When BaCl$_8$CsFe$_2$ (C2/m) is calculated with DFT (r2SCAN), the average spin moment m$_s$ per Fe site including the moments it induces is 4.49 Bohr magnetons.

When Cu$_4$NiSn (Pmmn) is calculated with DFT (r2SCAN), the electron occupation of the 3d subshell per nickel atom is 9.0, the Ni 3d-band center vs. E$_F$ (occupied states) is -1.53 eV, the electron occupation of the 3d subshell per copper atom is 9.8, the Cu 3d-band center vs. E$_F$ (occupied states) is -3.27 eV, the electron occupation of the 5s subshell per tin atom is 1.5 and the Sn 5s-band center vs. E$_F$ (occupied states) is -8.44 eV.

When Al$_5$La$_3$O$_{12}$ (Ia$\bar{3}$d) is calculated with DFT (r2SCAN), the K/G is 1.82, the longitudinal wave velocity is 7.59 km s⁻¹, the transverse speed of sound is 4.28 km s⁻¹, the average sound velocity is 4.76 km s⁻¹, the Debye temperature (Θ$_D$) is 620 K and the κ$_L$,min is 1.7 W/m-K.

When EuHPZn (P6$_3$mc) is calculated with DFT (r2SCAN), the 5d-projected local density of states at the Fermi level per eV per europium atom is 0.098, the 4f-projected local density of states at the Fermi level per eV per europium atom is 0.64, the 3d-projected local density of states at the Fermi level per eV per zinc atom is 0.002, the 3p-projected local density of states at the Fermi level per eV per phosphorus atom is 0.036 and the 1s-projected local density of states at the Fermi level per eV per hydrogen atom is 0.007.